First-principles data

Compound & System & Functional & Product-state length of the newly formed Si–Cl bond [Å] \\
\hline
H-terminated Si(100)-(2×1), one H per surface dimer atom & reaction Si-H* + BCl3 → Si-Cl* + BHCl2, 1.18 nm² cell & r²SCAN+rVV10 & 2.08 \\